Computed values

Compound, Space group, Method, Lowest Γ-point optical vibrational wavenumber [cm-1]
La2Gd2Cu2MnO10, P2_1/c, r2SCAN+U, 43